Simulation summary

Task: estimate the PBE0-D3(BJ) result for the gas-phase reaction Si(CH3)3(N(C(CH3)(NCH3))(CH3)) → Si(CH2)(CH3)(N(C(CH3)(NCH3))(CH3)) + CH4 (remark: not checked against measurements).
Answer: molar reaction enthalpy at 298 K 169.6 kJ/mol and reaction entropy change, ΔS_r, at 298 K and 1 bar 159 J/(mol K)

Q: What does HSE06//r²SCAN+rVV10 give for the removal of one surface atom as SiCl4(g) on Si(110), each top Si atom capped by one H, after adsorption of 3.2 HCl nm⁻² (in-plane supercell area: 1.25 nm2) (remark: not checked against measurements; a rebuilt layer, which a real surface needn't reach; an upper bound)?
A: The energy of removal at the most favourable site found, using surface ligands where any are needed is 2.19 eV.

Q: What does harmonic transition-state theory on r²SCAN+rVV10//rev-vdW-DF2 give for the reaction Al(CH3CH(CH2)CH3)(EtCp)* → Al(EtCp)* + CH3CH(CH2)CH3* on Al/Co-terminated CoAl(110) (remark: the same calculation in rev-vdW-DF2 missed its lab check on barriers; the slab's lower magnetic state isn't used)?
A: The log₁₀(k_−1/s⁻¹), reverse step, per site with θ = 1 for each reacting adsorbate, T = 300 °C is 5.1.

Task: estimate the r2SCAN result for chlorine trapped by the aluminum vacancy in copper dialuminide [I4/mcm, #140] (Cl with 4 Al and 2 Cu neighbors, incl. Al vacancy formation, μ_Cl from HCl with H2 as product, μ_Al from pure Al) (remark: not checked against measurements).
Answer: solution energy without ZPE correction 1.98 eV and ZPE-corrected solution energy 1.97 eV

Q: What does PBEsol give for TiO2 with a rutile-type crystal structure ((100) film strained 50% of the way to the lattice of WO2, space group C2, the ideal rutile cell's axes, single domain at 0 K and fixed strain) (remark: the same calculation in r2SCAN+rVV10 missed its lab check; undoped rutile TiO2 comes out much too soft)?
A: The orientationally averaged static dielectric constant is 207, the static dielectric constant perpendicular to the film is 136, the static dielectric constant along a is 136, the static dielectric tensor component ε_bb is 205 and the static dielectric constant along c is 280.

Task: estimate the transition-state theory on HSE06-D3(BJ)//r²SCAN+rVV10 result for the reaction O-H* + Hf(NMe2)4 → O-Hf(NMe2)3* + HNMe2 (Hf(NMe2)4 = tetrakis(dimethylamido)hafnium) at a full inhibitor layer of methanethiol (bound by MeSH + OH* → CH3S* + H2O; 3.3 per nm²) on amorphous HfO2 with 6.7 OH per nm² (1.19 nm² cell, gas at 10 Pa) (remark: not checked against measurements; from a constrained structure, not a true saddle; one patch of a glass that a learned potential made; with estimated vibrations).
Answer: log₁₀ of the net reaction rate per surface site (s⁻¹) at 150 °C, side reactions ignored 4.1, log₁₀ of the net reaction rate per surface site (s⁻¹) at 250 °C, side reactions ignored 4.1 and log₁₀ of the net reaction rate per surface site (s⁻¹) at 350 °C, side reactions ignored 4.0

Q: What does r²SCAN+rVV10 with HSE06 band edges give for interstitial Ti (Ti_i) in 2H-tungsten diselenide (under the most favourable growth conditions for the dopant, Δμ_Ti = -2.1 eV relative to the elemental phase) (remark: a lower state may be missing; not checked against measurements)?
A: The formation energy in the +3 charge state with the Fermi level at the valence band maximum is 2.68 eV, the formation energy in the +2 charge state with the Fermi level at the valence band maximum is 2.38 eV, the formation energy in the +1 charge state with the Fermi level at the valence band maximum is 3.29 eV, the formation energy in the 0 charge state with the Fermi level at the valence band maximum is 4.78 eV and the formation energy for E_F in the middle of the band gap is 3.88 eV.

Q: What does scalar-relativistic ωB97M-V give for a two-atom system of uncharged Fe and Au in free space (lowest-lying state found, measured from the free-atom dissociation limit) (remark: not checked against measurements)?
A: The interatomic potential energy U(r) at r = 0.35 Å is 7388.2 eV, the interatomic potential energy U(r) at r = 0.4 Å is 5008.6 eV, the interatomic potential energy U(r) at r = 0.45 Å is 3517.3 eV, the interatomic potential energy U(r) at r = 0.5 Å is 2538.2 eV, the interatomic potential energy U(r) at r = 0.6 Å is 1368.6 eV and the interatomic potential energy U(r) at r = 0.7 Å is 751.3 eV.